Simulation summary

We ran MACE-MPA-0+D3(BJ) (machine-learned potential) on Ca2PbI6 [P-31m] and found that its elastic constant C44 is 3.28 GPa and its Poisson's ratio (Hill average) is 0.303.